Computed values

Within DFT (r2SCAN), Mg8Sn (I4/mmm) is found to have a states at the Fermi level of 0.38 per eV per atom.
Within DFT (r2SCAN), CaMn₃Al₉ (C2/m, monoclinic) is found to have a states at the Fermi level of 0.39 per eV per atom.
B20 manganese monosilicide was studied in DFT (r2SCAN), where its states at the Fermi level equals 0.25 per eV per atom.
Within DFT (r2SCAN), Tb2InGe2 (P4/mbm) is found to have a states at the Fermi level of 0.44 per eV per atom.
Within DFT (r2SCAN), TiAgZn₂ (P4/mmm, tetragonal) is found to have a states at the Fermi level of 0.37 per eV per atom.
Within DFT (r2SCAN), Y₆SiS₅ (C2/m, monoclinic) is found to have a states at the Fermi level of 0.35 per eV per atom.
Cu₂SnSiAs₄ (I4̄, tetragonal) was studied in DFT (r2SCAN), where its states at the Fermi level equals 0.50 per eV per atom.
TiFe₁₄Ge (Cmmm, orthorhombic) was studied in DFT (r2SCAN), where its states at the Fermi level equals 0.49 per eV per atom.
Y4CuAl12 (Im-3m) was studied in DFT (r2SCAN), where its states at the Fermi level equals 0.31 per eV per atom.
Tl₂CdU₂Se₆ (C2/m, monoclinic) was studied in r²SCAN+rVV10, where its states at the Fermi level equals 0.21 per eV per atom.
LaPtZnGe₂ (P4/nmm, tetragonal) was studied in DFT (r2SCAN), where its states at the Fermi level equals 0.29 per eV per atom.
ScMn6AlGe5 (P-6m2) was studied in DFT (r2SCAN), where its states at the Fermi level equals 0.44 per eV per atom.
Within DFT (r2SCAN), Sr₂CuAu₃Al₄ (P4̄m2, tetragonal) is found to have a states at the Fermi level of 0.46 per eV per atom.
Within DFT (r2SCAN), CaZn₃Al₄ (P4/mmm, tetragonal) is found to have a states at the Fermi level of 0.27 per eV per atom.
Ni₉InGa₂ (P4/mmm, tetragonal) was studied in DFT (r2SCAN), where its states at the Fermi level equals 0.57 per eV per atom.
WCo₆Al₅ (Cmmm, orthorhombic) was studied in DFT (r2SCAN), where its states at the Fermi level equals 0.34 per eV per atom.
Within DFT (r2SCAN), SrY₂Mg₉ (R3̄m, rhombohedral) is found to have a states at the Fermi level of 0.74 per eV per atom.
HoMg₂Cu₉ (P6₃/mmc, hexagonal) was studied in DFT (r2SCAN), where its states at the Fermi level equals 0.38 per eV per atom.
La₄CO₃ (Cmmm, orthorhombic) was studied in DFT (r2SCAN), where its states at the Fermi level equals 0.32 per eV per atom.
Within DFT (r2SCAN), ScMgHf₂ (P4mm, tetragonal) is found to have a states at the Fermi level of 0.72 per eV per atom.
Within DFT (r2SCAN), YGa₂Bi (P4/mmm, tetragonal) is found to have a states at the Fermi level of 0.27 per eV per atom.
Within DFT (r2SCAN), Hg₇CdH₁₂ (P1̄, triclinic) is found to have a states at the Fermi level of 0.017 per eV per atom.
Within DFT (r2SCAN), Sr3Zn2In2 (C2/m) is found to have a states at the Fermi level of 0.61 per eV per atom.
Within DFT (r2SCAN), MgHf₄N₅ (I4/m, tetragonal) is found to have a states at the Fermi level of 0.19 per eV per atom.